First-principles data

| crystal | symmetry | theory | remark | magnetic moment per atom [μB/atom] |
|---|---|---|---|---|
| Hg6TiV2S6 | R-3 | r²SCAN | the magnetic order is undecided | 0.00 |